LiMgAuIn (F-43m), wavelength: 633, thickness: 10 by PBEsol, for the best-conducting or the mean polarisation => lowest plasmon energy (best-conducting or mean polarization) 1.79 eV
AlSrSi (P-6m2) by r²SCAN, for the best-conducting or the mean polarisation (remark: above a zero of ε1 at 0.90 eV that is too damped to count) => lowest plasmon energy (best-conducting or mean polarization) 12.64 eV